The etch step *TiCl + HCl(g) → *TiCl-Cl + H (on 1 O) (HCl splitting its H-Cl bond; once the site has reacted with 1 HCl) on bare tetragonal SrTiO3(001), TiO2-ended (1.21 nm² cell) was studied in r²SCAN+rVV10, where its zero-point correction to the adsorption energy before reaction equals 0.02 eV.
Within r²SCAN+rVV10, the ligand transfer O* + TiF4 → O-TiF3* + F*, which hands F to a top Mg atom (originally bonded to 5 O) on adsorbate-free MgO(100) (1.41 nm² supercell) is found to have a zero-point correction to the adsorption energy before reaction of 0.05 eV and a zero-point correction to the reaction energy (from the separated reactants to the product) of 0.02 eV.
Within r²SCAN+rVV10, the etch step (*Ge)2(*GeCl)SiCl + Cl(g) → (*Ge)(*GeCl)SiCl2 + *Ge• (Cl• breaking the Si-Ge back bond, from the Si side; Ge in place of three of the site's Si neighbours) on Cl-terminated Si(100)-(2×1), one Cl per dimer atom (1.18 nm² supercell) (remark: without the halogen atom's spin-orbit coupling) is found to have a zero-point correction to the adsorption energy before reaction of 0.01 eV.
Within r²SCAN+rVV10, the ligand transfer O* + Htfac → O-H* + tfac* (tfac = trifluoroacetylacetonate), which hands tfac to a top Zr atom (originally bonded to 6 O) on m-ZrO2(-111), clean surface (1.33 nm² supercell) is found to have a zero-point correction to the adsorption energy before reaction of 0.01 eV and a zero-point correction to the reaction energy (from the separated reactants to the product) of -0.01 eV.
The etch step (*Ge)(*GeH)2GeH + I(g) → (*Ge)(*GeH)2Ge• + HI(g) (I• taking H) on Ge(110) surface with each topmost Ge atom bonded to one H atom (cell area 1.36 nm²) was studied in r²SCAN+rVV10 (remark: without the halogen atom's spin-orbit coupling), where its zero-point correction to the adsorption energy before reaction equals -0.07 eV and its zero-point correction to the reaction energy (from the separated reactants to the separated products) equals -0.06 eV.
Within r²SCAN+rVV10, the etch step (*N)2ZrF2 + HF(g) → (*N)ZrF3 + *NH (HF breaking the Zr-N back bond; once the site has reacted with 1 HF; Zr in place of the reacting Si atom; the site also has a dative bond to *NH; the site also has a dative bond to *NH2) on NH2/NH-terminated β-Si3N4(0001) (6.0 NH2/nm², 6.0 NH/nm²) (cell area 1.50 nm²) is found to have a zero-point correction to the adsorption energy before reaction of 0.04 eV and a zero-point correction to the reaction energy (from the separated reactants to the product) of 0.11 eV.